Calculated properties

compound; case; theory; remark; result
CHNH2 adsorbed on Rh(111); -; r2SCAN+rVV10//rev-vdW-DF2; "the same calculation in rev-vdW-DF2 missed its lab check; the slab's lower magnetic state isn't used"; energy of formation from CH4(g), NH3(g) and H2(g) 0.56 eV
hexafluoroacetylacetone (enol) adsorbed on bare α-Al2O3(0001); coverage 0.73 per nm², intact; r2SCAN+rVV10; "not checked against measurements; at best metastable, as a reacted form is lower in r2SCAN+rVV10; a bond of the surface opens"; E_ads (negative for stable adsorption) -1.72 eV
phosphorus–potassium neutral-atom pair in isolation; stationary K atom bombarded by P at the stated lab energy, classical treatment, repulsive wall only, lowest state found; scalar-relativistic r2SCAN; not checked against measurements; "stopping cross section due to elastic nuclear collisions at 179 eV 298 eV Å²; stopping cross section due to elastic nuclear collisions at 538 eV 505 eV Å²; stopping cross section due to elastic nuclear collisions at 1792 eV 720 eV Å²; stopping cross section due to elastic nuclear collisions at 5377 eV 931 eV Å²"
polar orthorhombic (Pca21) HfO2 with Al on 6.25% of the cation sites, Ti on 3.12% of the cation sites and compensating vacancies on 1.56% of the O sites; stress-free, one quasi-random Hf29Al2TiO63 cell, uniform polarization reversal with the polar and spacer layers swapping roles; HSE06 on r2SCAN+rVV10 geometries; -; calculated energy band gap (at the transition state) 5.12 eV
OH-terminated amorphous SiO2 (4.1 OH nm⁻²); inhibitor layer of acetylacetone (enol) (bound by Hacac → C5H7O2* + H*, opening a bond of the surface), 1.45 nm² surface unit cell; r2SCAN+rVV10; "this method missed its lab check on layers' densities and losses; one more molecule would fit; one patch of a glass that a learned potential made; the slab has a lower form; this layer may not form"; saturation packing density, limited by available sites or by a loss of over 0.7 eV in energy gain relative to the first molecule 0.7 molecules per nm²
t-phase (P42/nmc) ZrO2 with Gd and Ge dopants on 6.25% and 3.12% of the cation sites and compensating vacancies on 1.56% of the O sublattice; unstressed, disorder represented by a single Zr29Gd2GeO63 quasirandom cell; HSE06 on r2SCAN+rVV10 geometries; the same calculation in r2SCAN+rVV10 missed its lab check; relative energy with respect to the ferroelectric Pca2_1 phase -22.7 meV per formula unit
F interstitial at the asymmetric Σ75 (3 -4 0)/(2 -11 10) grain boundary in bcc Mo (52.2°); MLFF-screened site, rank 41 out of 129 counting from the most stable, areal solute concentration 0.67 atoms/nm²; DFT-r2SCAN; "not checked against measurements; it moved off that site as it relaxed"; E_seg relative to the most stable site in bulk Mo (negative if bound) -2.49 eV
Pca2_1 Hf0.5Zr0.5O2 (010) slab in vacuum (2 cation layers); c-axis polarization, alternating hafnium and zirconium planes, H2O uptake of 2 per 27 Å² per side; r2SCAN+rVV10; not checked against measurements; "normalised mid-film polar displacement δ/δ_bulk along the bulk displacement direction 98 %; size of the in-plane polar shift between the cation and anion sublattices in the middle of the film 0.282 angstrom; size of the out-of-plane polar shift between the cation and anion sublattices in the middle of the film 0.000 angstrom"
the reaction Ru(tmm)(CO)3* → Ru(CH2C(CH)CH2)(CO)3* + H* on Ru(0001); tmm: trimethylenemethane; optB88-vdW//rev-vdW-DF2; the same calculation in rev-vdW-DF2 missed its lab check; "activation energy from the adsorbed reactant 0.49 eV; energy of the activated complex relative to the reactant in the gas phase -2.73 eV"
polar orthorhombic (Pca21) ZrO2 with Si on 12.5% of the cation sites, with the dopants filling adjacent cation planes in turn, normal to the polar phase's a axis; stress-free, Zr28Si4O64 cell; DFT-r2SCAN; -; "orientationally averaged static dielectric constant, clamped cell 28.1; ε_a at fixed strain (static, long axis) 20.6; ε_22^S (static) 28.6; static dielectric constant along the polar c axis at fixed strain 35.1"
clean Si0.75Ge0.25(001)-2×1, strained to the lattice of Si (−1.0%); "reaction BH3(g) → BH2* + H* (dissociative adsorption; BH2 goes to the Ge atom and H to the Si atom) at the two atoms of one dimer (bare Si and bare Ge), 2.36 nm² cell"; rev-vdW-DF2//r2SCAN+rVV10; "not checked against measurements; one random arrangement of the alloy"; binding energy before reaction (negative if bound) -1.58 eV
H-covered Ge(110); reaction SiCl2(g) + H* → SiHCl2* (insertion in a surface bond) at a surface Ge atom, 1.36 nm² cell; transition-state theory on HSE06-D3(BJ)//r2SCAN+rVV10; not checked against measurements; "log10 of the reaction rate per free site in s⁻¹ from the gas at 1 Torr and 300 °C 1.6; log10 of the reaction rate per free site in s⁻¹ from the gas at 1 Torr and 400 °C 1.6; log10 of the reaction rate per free site in s⁻¹ from the gas at 1 Torr and 500 °C 1.6; lg(k/s⁻¹), adsorbed state → TS, at 300 °C 6.6; lg(k/s⁻¹), adsorbed state → TS, at 400 °C 7.5; lg(k/s⁻¹), adsorbed state → TS, at 500 °C 8.1"